Calculated properties

Crystal & Symmetry & Case & Method & Remark & ΔE_sub [eV] \\
\hline
Mo4SSeTe6 & P1 & Sc(Mo) (site 2 of 4), site fraction 1/16 & BEEF-vdW & doubtful: it includes the strain energy of another functional's geometry & -1.44 \\
TaSe3 & P21/m & Fe substituting for Ta (site 2 of 2), 1 in 8 & r²SCAN+rVV10 & - & 3.20 \\
AsGaIn2Sb2 & I-4m2 & Al(In), site fraction 1/10 & DFT-LDA & doubtful: it includes the strain energy of another functional's geometry & -0.32 \\
B1 indium(III) nitride & - & Cd(In), site fraction 1/16 & r2SCAN meta-GGA & - & 1.57 \\
Co2La3Sn7 & P2/m & Zn(Co), site fraction 1/4 & r2SCAN meta-GGA & - & 0.09 \\
Y4Rh3Pd & P4/mmm & Pt substituting for Rh (site 3 of 3), 1 in 12 & DFT (PBEsol) & - & -0.70 \\
As2GaIn5Sb4 & Cm & Sn(In) (site 2 of 5), site fraction 1/15 & AM05 & doubtful: it includes the strain energy of another functional's geometry & 0.56 \\
Pd2F5 & P-1 & Cl substituting for F (site 2 of 3), 1 in 20 & AM05 & doubtful: it includes the strain energy of another functional's geometry & 1.12 \\
skutterudite P12Ru4Y & - & Sb(P), site fraction 1/24 & r2SCAN meta-GGA & - & 1.35 \\
stannite-type copper cadmium tin selenide & - & Pb(Cu), site fraction 1/8 & HSE06 hybrid DFT & doubtful: it includes the strain energy of another functional's geometry & 1.54 \\
HP2-silicon disulfide & - & Cr(Si) (site 2 of 3), site fraction 1/12 & MACE-MPA-0+D3(BJ) (machine-learned potential) & - & 1.10 \\
InNaP & C2/m & Si(P), site fraction 1/12 & r2SCAN meta-GGA & doubtful & 1.70 \\